Computed values

Q: What does GGA-PBEsol give for CuAg3Nb4O12 [P1]?
A: The E_mix (ref. CuNbO3 and AgNbO3, both P21/c) is 14.81 meV per atom.